DFT results

The (110) face of orthorhombic CuIn4 intermetallic [Ccce, No. 68] (8.2 Å slab) was studied in DFT (LDA) (remark: doubtful: it includes the strain energy of another functional's geometry), where its surface energy σ equals 0.70 J m⁻².
The (010) face of orthorhombic Ge1 Si1 Ti1 [Fdd2, No. 43] (4.3 Å slab) was studied in RPBE (remark: doubtful: it includes the strain energy of another functional's geometry), where its surface energy σ equals 1.36 J m⁻².
Within MEAM (force field), the (11-20) face of hexagonal CoFe intermetallic [P-6m2, No. 187] (8.7 Å slab) is found to have a surface energy σ of 2.30 J m⁻².
The (111) face of fcc ruthenium (6.5 Å slab) was studied in DFT (PBEsol), where its surface energy σ equals 2.63 J m⁻².
The (0001) surface of alpha-quartz BeF2 [P3121] (10.6 Å film) was studied in revTPSS (remark: doubtful: it includes the strain energy of another functional's geometry), where its surface energy σ equals 0.88 J m⁻².
The (010) face of orthorhombic NiCuAl intermetallic [Imm2, No. 44] (5.0 Å slab) was studied in PET-OMat-S (machine-learned potential), where its surface energy σ equals 1.92 J m⁻².
Within PBEsol+D3, the (0001) face of tellurium-I (7.9 Å slab) (remark: doubtful: it includes the strain energy of another functional's geometry) is found to have a surface energy σ of 0.72 J m⁻².
The (100) face of monoclinic ordered AgAl0.5Ga0.5AsI [C2, No. 5] (12.3 Å slab) was studied in DFT (PBEsol), where its surface energy σ equals 0.43 J m⁻².
The (11-20) face of rhombohedral La1 Na1 O1 Se1 [R3m, No. 160] (8.0 Å slab) was studied in DFT (PBE), where its surface energy σ equals 0.36 J m⁻².
The (11-20) face of N-phase sodium niobate (11.0 Å slab) was studied in DFT (PBEsol), where its surface energy σ equals 0.94 J m⁻².
Within PBE+D4, the (11-20) face of rhombohedral lithium aluminum disulfide [R3m, No. 160] (5.7 Å slab) (remark: doubtful: it includes the strain energy of another functional's geometry) is found to have a surface energy σ of 0.54 J m⁻².
The (11-20) face of rhombohedral Al2 N1 P1 [R3m, No. 160] (5.2 Å slab) was studied in PET-OMat-S+D3(BJ) (machine-learned potential), where its surface energy σ equals 1.09 J m⁻².
The (001) face of monoclinic hafnium diselenide [P2_1/c, No. 14] (13.2 Å slab) was studied in RPBE (remark: doubtful: it includes the strain energy of another functional's geometry), where its surface energy σ equals 0.48 J m⁻².
The (100) face of orthorhombic ordered SnS0.5Se0.5 [Pmn2_1, No. 31] (4.1 Å slab) was studied in PET-MAD-S 1.6 (machine-learned potential), where its surface energy σ equals 0.29 J m⁻².
The (10-11) face of rhombohedral O6 Te1 Y2 [R-3, No. 148] (9.8 Å slab) was studied in DFT (PBEsol), where its surface energy σ equals 0.77 J m⁻².
The (001) face of monoclinic Co1 Ge1 Ir1 Si1 [P2_1, No. 4] (4.7 Å slab) was studied in SevenNet-0 (machine-learned potential) (remark: doubtful), where its surface energy σ equals 0.89 J m⁻².